We ran HSE06 hybrid DFT on a neutral scandium antisite on the niobium site (Sc_Nb) in tetragonal Sc2NbZn (P4/mmm, #123) (periodic cell with 32 atoms) and found that its density of states within about 0.4 eV of the Fermi level is 0.631 states/eV per atom. We ran GAM on a neutral Si vacancy (site 1 of 2) in TiMo2Si2C5 (R3m) (40-atom cell) and found that its density of states within about 0.4 eV of the Fermi level is 0.410 states/eV per atom. When hexagonal Y3Pd3Si2Ge (P-62m, #189) is calculated with DFT-LDA, the density of states within about 0.4 eV of the Fermi level is 0.546 states/eV per atom. We ran WC on orthorhombic PbSiC2 (Amm2, #38) and found that its density of states within about 0.4 eV of the Fermi level is 0.238 states/eV per atom. We ran HSE03 on tellurium replacing chlorine (Te_Cl) in cubic Cs2NaVCl6 (Fm-3m, #225) (doped with 16.7% tellurium) and found that its density of states within about 0.4 eV of the Fermi level is 0.014 states/eV per atom, its net spin moment of the cell is 1 μB and its largest spin moment on one atom is 1.889 μB. We ran r2SCAN meta-GGA on gold replacing silver (Au_Ag) in rhombohedral AgTlO2 (R-3m, #166) (doped with 11.1% gold) and found that its density of states within about 0.4 eV of the Fermi level is 0.263 states/eV per atom. We ran r2SCAN meta-GGA on monoclinic PtNiAl3 (P21/m, #11) and found that its density of states within about 0.4 eV of the Fermi level is 0.214 states/eV per atom. When Ag2Pt2AlGa (Pm) is calculated with MS-B86bl, the density of states within about 0.4 eV of the Fermi level is 0.248 states/eV per atom. When orthorhombic TaTi3Si2Ge2 (Pmm2, #25) is calculated with r2SCAN meta-GGA, the density of states within about 0.4 eV of the Fermi level is 0.514 states/eV per atom. When potarite (PdHg) (P4/mmm, #123) is calculated with DFT-LDA, the density of states within about 0.4 eV of the Fermi level is 0.290 states/eV per atom. When tetragonal Ti2Rh4Ni2B (I4/mmm, #139) is calculated with r2SCAN+rVV10+SOC, the density of states within about 0.4 eV of the Fermi level is 0.537 states/eV per atom. When a neutral Ni-on-Zn antisite in Zr3Ir2NiZn2Ga (Cm) (27-atom cell) is calculated with vdW-DF-C09, the density of states within about 0.4 eV of the Fermi level is 0.687 states/eV per atom. We ran r2SCAN+rVV10 on substitutional gallium (Ga_Co) in hcp cobalt (P63/mmc, #194) (1 out of 36) and found that its density of states within about 0.4 eV of the Fermi level is 0.834 states/eV per atom, its spin polarisation near the Fermi level is -66.05 % and its largest spin moment on one atom is 1.837 μB. We ran DFT (PBEsol) on a neutral aluminum antisite on the hafnium site (Al_Hf) in orthorhombic Hf2Zr2Al3 (Cmmm, #65) (periodic cell with 28 atoms) and found that its density of states within about 0.4 eV of the Fermi level is 0.609 states/eV per atom. When Zr4Ag3Pd5Sn4 (P-43m) is calculated with optB88-vdW, the density of states within about 0.4 eV of the Fermi level is 0.352 states/eV per atom. We ran BEEF-vdW on Cr substituting for Ti in ZrTiMoCu (F-43m) (1 in 8) and found that its density of states within about 0.4 eV of the Fermi level is 0.810 states/eV per atom, its spin polarisation near the Fermi level is 6.20 % and its largest spin moment on one atom is 2.337 μB.